Calculated properties

crystal & symmetry & system & method & remark & result \\
\hline
θ-aluminum oxide & - & Si–Hf defect pair (SiAl–HfAl), charge -1, spin 1/2, on the Al site with 4 O at a mean 1.77 Å and the Al site with 6 O at a mean 1.93 Å, about Cs symmetry, nucleus: O with 2 Al at 1.76 to 1.78 Å and 1 Hf at 2.04 Å, 2.04 Å from the atom with the most spin, mean of 2 alike & r2SCAN on HSE06 geometries & - & quadrupole coupling eQVzz/h of ¹⁷O -1.67 MHz; net spin on the atom (in its Voronoi cell) 0.067 electrons \\
monoclinic zirconium dioxide & - & Ti–Ge defect pair (TiZr–GeZr), charge +1, spin 1/2, about C1 symmetry, nucleus: O with 3 Zr at 2.12 to 2.22 Å and 1 Ti at 2.37 Å, 2.51 Å from the atom with the most spin & r2SCAN on HSE06 geometries & a lower, rearranged state exists & quadrupole coupling eQVzz/h of ¹⁷O -0.99 MHz; net spin on the atom (in its Voronoi cell) 0.022 electrons \\
anatase titania & - & Mg–F defect pair (MgTi–FO), charge 0, spin 1/2, about C2v symmetry, nucleus: O with 2 Ti at 2.07 Å and 1 Mg at 2.17 Å, with the most spin & r2SCAN on HSE06 geometries & this charge is never the stable one & quadrupole coupling eQVzz/h of ¹⁷O -13.8 MHz; net spin on the atom (in its Voronoi cell) 0.841 electrons \\
β-gallium(III) oxide & C2/m & Li–Fe defect pair (LiGa–FeGa), charge 0, spin 5/2, on the Ga site with 4 O at a mean 1.84 Å and the Ga site with 6 O at a mean 2.00 Å, about C1 symmetry, nucleus: O with 1 Li at 2.00 Å and 2 Ga at 2.01 to 2.02 Å, 4.3 Å from the atom with the most spin & r2SCAN on HSE06 geometries & - & quadrupole coupling eQVzz/h of ¹⁷O -13.3 MHz; net spin on the atom (in its Voronoi cell) 0.850 electrons \\
C-type yttria & - & Al-for-Y substitution (AlY), charge -1, spin 1/2, on the Y site with 6 O at a mean 2.28 Å, about C1 symmetry, nucleus: O with 4 Y at 2.22 to 2.31 Å, 4.2 Å from the atom with the most spin & r2SCAN on HSE06 geometries & - & quadrupole coupling eQVzz/h of ¹⁷O -1.03 MHz; net spin on the atom (in its Voronoi cell) 0.066 electrons \\
o-hafnia & Pca2$_{1}$ & vacancy–Ti defect pair (VO–TiHf), charge -2, spin 1, on the O site with 4 Hf at a mean 2.18 Å, about C1 symmetry, nucleus: O with 2 Hf at 2.04 Å and 1 Ti at 2.19 Å, 2.19 Å from the atom with the most spin & PBEsol on HSE06 geometries & the electron may be partly the host's own; the sign means little, as η is near 1 & quadrupole coupling eQVzz/h of ¹⁷O -1.18 MHz \\
α-quartz silicon dioxide & - & Cd-for-Si substitution (CdSi), charge +2, spin 2, about C2 symmetry, nucleus: O with 2 Si at 1.59 to 1.63 Å, 2.47 Å from the atom with the most spin, mean of 2 alike & r2SCAN on HSE06 geometries & a lower, rearranged state exists; the ground state is unsure & quadrupole coupling eQVzz/h of ¹⁷O -4.51 MHz; net spin on the atom (in its Voronoi cell) 0.125 electrons \\
hafnium orthosilicate & I4$_{1}$/amd & Mn-for-Hf substitution (MnHf), charge +2, spin 5/2, about Cs symmetry, nucleus: O with 1 Si at 1.66 Å, 1 Mn at 1.85 Å and 1 Hf at 2.21 Å, 1.85 Å from the atom with the most spin & r2SCAN on HSE06 geometries & the sign means little, as η is near 1 & quadrupole coupling eQVzz/h of ¹⁷O 5.26 MHz \\
zinc(II) oxide & - & Li–Ag defect pair (LiZn–AgZn), charge -1, spin 1/2, about Cs symmetry, nucleus: O with 3 Zn at 1.94 to 1.95 Å and 1 Ag at 2.31 Å, 2.31 Å from the atom with the most spin, mean of 2 alike & r2SCAN on HSE06 geometries & the sign means little, as η is near 1 & quadrupole coupling eQVzz/h of ¹⁷O 1.06 MHz \\
rutile stannic oxide & - & Cr-for-Sn substitution (CrSn), charge 0, spin 1, about D2h symmetry, nucleus: O with 1 Cr at 1.93 Å and 2 Sn at 2.11 Å, 1.93 Å from the atom with the most spin, mean of 2 alike & r2SCAN on HSE06 geometries & - & quadrupole coupling eQVzz/h of ¹⁷O 4.43 MHz; net spin on the atom (in its Voronoi cell) -0.047 electrons \\
magnesia & - & vacancy–Na defect pair (VO–NaMg), charge 0, spin 1/2, about C4v symmetry, nucleus: O with 6 Mg at 2.09 to 2.14 Å, 3.67 Å from the atom with the most spin, mean of 4 alike & HSE06 & the sign means little, as η is near 1 & quadrupole coupling eQVzz/h of ¹⁷O -0.56 MHz; field-gradient asymmetry η 0.94 \\
A-type lanthana & - & Co-for-La substitution (CoLa), charge -1, spin 3/2, about C3v symmetry, nucleus: O with 1 Co at 2.08 Å and 4 La at 2.33 to 3.24 Å, 2.08 Å from the atom with the most spin & r2SCAN on HSE06 geometries & - & quadrupole coupling eQVzz/h of ¹⁷O -2.78 MHz; net spin on the atom (in its Voronoi cell) 0.062 electrons \\
zircon (ZrSiO$_{4}$) & - & H–Al defect pair ($\mathrm{H_{i}}$–$\mathrm{Al_{Si}}$), charge +1, spin 1/2, about C1 symmetry, nucleus: O with 1 Si at 1.63 Å and 2 Zr at 2.12 to 2.33 Å, 2.85 Å from the atom with the most spin & DD-PBE0 on HSE06 geometries & the sign means little, as η is near 1 & quadrupole coupling eQVzz/h of ¹⁷O 2.84 MHz \\